r2SCAN run on Mo5Cr3N8 (Pmm2) finished: lattice constant a = 2.806 Å, lattice constant b = 10.96 Å, lattice constant c = 4.850 Å
r2SCAN run on tetragonal InSn3Te4 (P4/mmm, No. 123), Pb_Sn center (site 1 of 2), 1 of 12 replaced finished: lattice constant a = 4.480 Å, lattice constant c = 12.76 Å, mean distance from the doped site to its 6 nearest neighbours = 3.218 Å, change in volume per atom = 0.533 %
r2SCAN run on tetragonal Mo4Nb (I4/m, No. 87), Hf_Nb center, 1 of 5 replaced finished: lattice constant a = 7.125 Å, lattice constant c = 3.178 Å, mean distance from the doped site to its 8 nearest neighbours = 2.804 Å, change in volume per atom = 0.572 %
PBEsol run on Pb3SeTe2 (P-1) finished: lattice constant a = 4.474 Å, lattice constant b = 7.749 Å, lattice constant c = 11.85 Å
r2SCAN run on B20 CoSi (P213), V substituting for Co, 1 in 16 finished: lattice constant a = 4.413 Å, mean distance from the doped site to its 13 nearest neighbours = 2.560 Å, change in volume per atom = 2.077 %
r2SCAN run on Ti2GaN (P63/mmc), Sb substituting for Ga, 1 in 8 finished: lattice constant a = 3.005 Å, lattice constant c = 13.34 Å, mean distance from the doped site to its 12 nearest neighbours = 2.909 Å, change in volume per atom = 1.211 %
HSE06 run on monoclinic NOP (Cc, No. 9), As_N center, 25% As substitution finished: lattice constant a = 6.832 Å, lattice constant b = 7.072 Å, lattice constant c = 4.634 Å, mean distance from the doped site to its 2 nearest neighbours = 2.182 Å, change in volume per atom = 11.66 %
r2SCAN run on tetragonal AlMnV4 (P4/mmm, No. 123), Ti_V center (next to 4 Al, 1 Mn and 9 V), 1 of 16 replaced finished: lattice constant a = 2.964 Å, lattice constant c = 8.993 Å, mean distance from the doped site to its 14 nearest neighbours = 2.802 Å, change in volume per atom = 1.106 %
r2SCAN run on orthorhombic N4TaW3 (Pmm2, No. 25), Sb_W center (site 2 of 3), 1 of 12 replaced finished: lattice constant a = 2.887 Å, lattice constant b = 2.934 Å, lattice constant c = 10.09 Å, mean distance from the doped site to its 6 nearest neighbours = 2.409 Å, change in volume per atom = 3.557 %
HSE06 run on monoclinic AuBaS3Sc (P21/m, No. 11) finished: lattice constant a = 8.056 Å, lattice constant b = 3.967 Å, lattice constant c = 9.109 Å, density = 5.685 g/cm³, mean distance to the nearest neighbour = 2.623 Å, β of the conventional cell = 107.4 °
HSE06 run on monoclinic AgBiSe3Sr (P21/m, No. 11) finished: lattice constant a = 8.646 Å, lattice constant b = 4.227 Å, lattice constant c = 9.291 Å, density = 6.441 g/cm³, mean distance to the nearest neighbour = 2.843 Å, β of the conventional cell = 103.1 °
r2SCAN run on ZnSnPAs (I212121) finished: lattice constant a = 5.745 Å, lattice constant b = 5.771 Å, lattice constant c = 11.54 Å